DFT results

* InH2F in P4/mmm, No. 123: rSCAN density of states within about 0.2 eV of the Fermi level 0.059 states/eV per atom